Calculated properties

compound & case & theory & remark & reaction energy (from the separated reactants to the separated products) [eV] \\
\hline
a-HfO2 slab with 6.7 surface OH per nm² & reaction O-H* + Hf(NO3)4 → O-Hf(NO3)3* + HNO3 at a full inhibitor layer of (dimethylamino)trimethylsilane (bound by SiMe3(NMe2) + H* → SiC3H9* + C2H7N; 2.5 per nm²), less one molecule per cell,, 1.19 nm² surface unit cell & r2SCAN+rVV10 & not checked against measurements; one patch of a glass that a learned potential made & -1.35 \\